First-principles data

PBEsol on HSE06 geometries run on β-silicon nitride, Hf substitutional on Si, charge -1, spin 1/2, about Cs symmetry, nucleus: Si with 4 N at 1.67 to 1.77 Å, 2.95 Å from the atom with the most spin finished: Voronoi atomic spin population ρ = 0.014 electrons
r2SCAN on HSE06 geometries run on diamond cubic Si (space group Fd-3m), Sc on Si's site, charge 0, spin 1/2, about Cs symmetry, nucleus: Si with 4 Si at 2.35 to 2.36 Å, 3.39 Å from the atom with the most spin, mean of 3 alike (remark: sensitive to the k-mesh) finished: Voronoi atomic spin population ρ = 0.031 electrons
r2SCAN on HSE06 geometries run on zinc-blende Si0.5Ge0.5, H interstitial adjacent to a C substitutional on Si, an ordered alloy, charge 0, spin 1/2, about C3v symmetry, nucleus: Si with 4 Ge at 2.35 to 2.40 Å, 2.35 Å from the atom with the most spin, mean of 3 alike finished: Voronoi atomic spin population ρ = 0.017 electrons
PBEsol on HSE06 geometries run on baddeleyite-type hafnia, N substitutional on O, charge +2, spin 1/2, on the O site with 3 Hf at a mean 2.08 Å, about C1 symmetry, nucleus: Hf with 7 O at 2.05 to 2.27 Å, 3.1 Å from the atom with the most spin finished: Voronoi atomic spin population ρ = 0.007 electrons